Simulation summary

We ran LAK on r2SCAN geometries on a Ga atom (neighbours O at 1.84, 1.86, 1.91 and 1.94 Å; nearest metal Ga at 2.81 Å; 4.01 Å from the defect) at an O vacancy with two H 3.0 Å away (charge +1; as H2; the missing O was bonded to 1 Ga and 2 Zn; the metals nearest to the vacant site are Ga at 1.8 Å, Zn at 2.6 Å, Zn at 2.8 Å, In at 3.1 Å and Ga at 3.7 Å) in low-density a-InGaZnO4 model with ρ = 4.75 g·cm⁻³ (remark: not checked against measurements; a learned potential made the glass; the structure isn't a minimum in HSE06; the isotropic part lacks core polarization; this form is never the stable one in HSE06) and found that its ⁶⁹Ga Fermi-contact hyperfine constant is 28.1 MHz, its smallest-magnitude principal value of the ⁶⁹Ga hyperfine tensor is 26.6 MHz, its intermediate-magnitude principal component of the gallium-69 hyperfine interaction is 28.1 MHz and its gallium-69 principal hyperfine parameter A of largest magnitude is 29.6 MHz. We ran r2SCAN on a Ga atom (neighbours O at 1.87, 1.88 and 1.91 Å; nearest metal Zn at 2.96 Å; 1.92 Å from the defect) with the most spin in its sphere at an O vacancy holding one H (charge 0; as H on metal; the missing O was bonded to 2 Ga and 2 Zn; nearest metals Zn at 1.8 Å, Ga at 1.9 Å, Ga at 2.0 Å, Zn at 2.2 Å and Ga at 3.3 Å) in amorphous Ga-Zn oxide (Ga:Zn = 5:1) (remark: not checked against measurements; a learned potential made the glass; it may ionize in a larger cell; this method's Ga and In couplings were 30 to 70% too small in two measured radicals; the isotropic part lacks core polarization; this form is never the stable one in HSE06) and found that its ⁶⁹Ga Fermi-contact hyperfine constant is 3907 MHz, its smallest-magnitude principal value of the ⁶⁹Ga hyperfine tensor is 3836 MHz, its intermediate-magnitude principal component of the gallium-69 hyperfine interaction is 3837 MHz and its gallium-69 principal hyperfine parameter A of largest magnitude is 4047 MHz. We ran r2SCAN on a Ga atom (neighbours O at 1.82, 1.88 and 1.98 Å; H at 2.13 Å; nearest metal Ga at 3.06 Å; 1.82 Å from the defect) with the most spin in its sphere at an O vacancy holding one H (charge 0; as H on metal; the missing O was bonded to 1 In and 2 Ga; nearest metals Ga at 1.8 Å, Ga at 1.9 Å, In at 2.5 Å, In at 3.3 Å and Ga at 3.4 Å) in amorphous In-Ga oxide (In:Ga = 1:2) (remark: not checked against measurements; a learned potential made the glass; this method's Ga and In couplings were 30 to 70% too small in two measured radicals; the isotropic part lacks core polarization; this form is never the stable one in HSE06) and found that its ⁶⁹Ga Fermi-contact hyperfine constant is 2279 MHz, its smallest-magnitude principal value of the ⁶⁹Ga hyperfine tensor is 2219 MHz, its intermediate-magnitude principal component of the gallium-69 hyperfine interaction is 2220 MHz and its gallium-69 principal hyperfine parameter A of largest magnitude is 2397 MHz. When a Ga atom (neighbours O at 1.82, 1.83, 1.83 and 1.98 Å; nearest metal Ga at 3.00 Å; 4.38 Å from the defect) at an O vacancy with one H 3.2 Å away (charge 0; as H on metal; the missing O was bonded to 2 Ga and 1 Zn; the metals nearest to the vacant site are Ga at 1.6 Å, Zn at 1.7 Å, Zn at 2.6 Å, Ga at 3.1 Å and Ga at 3.2 Å) in amorphous ternary oxide containing gallium and zinc in a mole ratio of 1 to 1 is calculated with HSE06 on r2SCAN geometries (remark: not checked against measurements; a learned potential made the glass; this method's Ga and In couplings were 30 to 70% too small in two measured radicals; the isotropic part lacks core polarization; this form is never the stable one in HSE06), the ⁶⁹Ga Fermi-contact hyperfine constant is 21.5 MHz, the smallest-magnitude principal value of the ⁶⁹Ga hyperfine tensor is 20.0 MHz, the intermediate-magnitude principal component of the gallium-69 hyperfine interaction is 20.1 MHz and the gallium-69 principal hyperfine parameter A of largest magnitude is 24.4 MHz. We ran r2SCAN on a Ga atom (neighbours O at 1.82, 1.85 and 1.86 Å; nearest metal Ga at 3.04 Å; 1.83 Å from the defect) with the most spin in its sphere at an O vacancy with one H 3.6 Å away (charge 0; as H on metal; the missing O was bonded to 1 Ga and 3 Zn; the metals nearest to the vacant site are Zn at 1.4 Å, Ga at 1.8 Å, Ga at 3.2 Å, Zn at 3.4 Å and Ga at 3.6 Å) in amorphous In-Ga-Zn oxide (In:Ga:Zn = 1:3:2) (remark: not checked against measurements; a learned potential made the glass; this method's Ga and In couplings were 30 to 70% too small in two measured radicals; the isotropic part lacks core polarization; this form is never the stable one in HSE06) and found that its ⁶⁹Ga Fermi-contact hyperfine constant is 1575 MHz, its smallest-magnitude principal value of the ⁶⁹Ga hyperfine tensor is 1506 MHz, its intermediate-magnitude principal component of the gallium-69 hyperfine interaction is 1510 MHz and its gallium-69 principal hyperfine parameter A of largest magnitude is 1709 MHz. When a Ga atom (neighbours O at 1.85, 1.86, 1.88 and 1.88 Å; nearest metal Ga at 3.13 Å; 4.32 Å from the defect) at an O vacancy holding one H (charge 0; as H on metal; the missing O was bonded to 2 Ga and 2 Zn; nearest metals Zn at 1.9 Å, Ga at 2.0 Å, Zn at 2.4 Å, Ga at 2.4 Å and Zn at 3.4 Å) in amorphous ternary oxide containing gallium and zinc in a mole ratio of 2 to 1 is calculated with HSE06 on r2SCAN geometries (remark: not checked against measurements; a learned potential made the glass; it may ionize in a larger cell; this method's Ga and In couplings were 30 to 70% too small in two measured radicals; the isotropic part lacks core polarization; this form is never the stable one in HSE06), the ⁶⁹Ga Fermi-contact hyperfine constant is 125 MHz, the smallest-magnitude principal value of the ⁶⁹Ga hyperfine tensor is 122 MHz, the intermediate-magnitude principal component of the gallium-69 hyperfine interaction is 122 MHz and the gallium-69 principal hyperfine parameter A of largest magnitude is 130 MHz. We ran HSE06 on r2SCAN geometries on the metal with the most spin at an O vacancy holding one H (charge 0; with one electron trapped on metals) in a-In–Ga–Zn–O with cation ratio In:Ga:Zn = 2:1:2 (remark: not checked against measurements; a learned potential made the glass; this method's Ga and In couplings were 30 to 70% too small in two measured radicals; the isotropic part lacks core polarization; such forms are almost never the stable ones; most sites may ionize in a larger cell) and found that its isotropic ⁶⁹Ga hyperfine coupling, mean over 4 sites where that is Ga is 2731 MHz, its isotropic ⁶⁹Ga hyperfine coupling, lowest of 4 sites where that is Ga is 1545 MHz, its maximum ⁶⁹Ga A_iso over 4 sites where that is Ga is 3689 MHz and its 1σ spread of ⁶⁹Ga A_iso over 4 sites where that metal is Ga is 910 MHz. We ran LAK on r2SCAN geometries on a Ga atom (neighbours O at 1.81, 1.88 and 2.00 Å; nearest metal Ga at 2.81 Å; 3.19 Å from the defect) with the most spin in its sphere at an O vacancy holding one H (charge 0; as H on metal; the missing O was bonded to 3 Ga; nearest metals Ga at 2.1 Å, Ga at 2.3 Å, Ga at 2.5 Å, Ga at 3.2 Å and In at 3.4 Å) in amorphous ternary oxide containing indium and gallium in a mole ratio of 1 to 5 (remark: not checked against measurements; a learned potential made the glass; the isotropic part lacks core polarization; this form is never the stable one in HSE06) and found that its ⁶⁹Ga Fermi-contact hyperfine constant is 2766 MHz, its smallest-magnitude principal value of the ⁶⁹Ga hyperfine tensor is 2691 MHz, its intermediate-magnitude principal component of the gallium-69 hyperfine interaction is 2694 MHz and its gallium-69 principal hyperfine parameter A of largest magnitude is 2912 MHz.